We ran SOGGA11 on Al substituting for Cu in La2CuO4 [Cmce] (1 in 4) (remark: doubtful: it includes the strain energy of another functional's geometry) and found that its ΔE_sub is -6.05 eV.